monoclinic hafnium oxide, Os_Hf defect, charge +2, spin 1, about C1 symmetry, nucleus: O with 1 Os at 1.88 Å and 2 Hf at 2.22 to 2.26 Å, 1.88 Å from the atom with the most spin
functional: r2SCAN on HSE06 geometries
quadrupole coupling eQVzz/h of ¹⁷O: -5.13 MHz
net spin on the atom (in its Voronoi cell): 0.147 electrons